Simulation summary

MgZrN2 [I41/amd] by r2SCAN meta-GGA (remark: no self-trapped carrier was found) => E_ST(h⁺) 0.00 eV
GaBiO3(01-12) slab [R3c] by r2SCAN+rVV10 => surface formation energy 0.99 J m⁻²